First-principles data

DFT (PBEsol) gives a substitutional rubidium impurity at the barium site in double perovskite NbHoBa₂O₆ (1 in 8) a cell length a of 8.371 Å, an average of the 12 shortest interatomic distances from the doping site of 3.036 Å and a volumetric strain based on volume per atom of -0.885 %.

GW (G₀W₀@r2SCAN) gives InScCaO₄ (space group Cmc2₁, orthorhombic) a calculated bandgap of 5.17 eV.

TASK predicts that a two-dimensional crystal of SnAt₂ (space group P6₃mc, hexagonal) (3 layers) has an ionization potential (IP) of 5.36 eV.

DFT (PBEsol) predicts that the (101) facet of WCaO₄ (space group I4₁/a, tetragonal) (14.2 Å film) has an ionization potential (IP) of 6.17 eV.

DFT (PBEsol) gives a neutral zirconium monovacancy in ZrCrCN (space group R3m, rhombohedral) (28-atom cell) (remark: not the ground state) a DOS within ~0.4 eV of EF of 0.432 states/eV per atom, a near-EF spin polarization of 25.61 %, a total spin moment per cell of 5.107 Bohr magnetons and a maximum spin magnetic moment on a single atom of 2.088 Bohr magnetons.

hybrid DFT (HSE06) predicts that the (0001) facet of hcp Ba (space group P6₃/mmc, hexagonal) (14.2 Å film) has a calculated bandgap of 0.00 eV. Measurements on bulk Ba (bcc, Im-3m) find a band gap of 0 eV (a metal, no gap).

DFT (r2SCAN) predicts that a substitutional silicon impurity at the nitrogen site (3-fold site) in SrN₆ (space group Fddd, orthorhombic) (1 in 36) has a calculated widest band gap in the vicinity of the Fermi level of 1.209 eV and a calculated gap between the highest occupied and lowest unoccupied levels of 0.986 eV.

rev-vdW-DF2 gives Al3NiTe4Br4 (space group P1) a net magnetization of 0.07 μB per atom.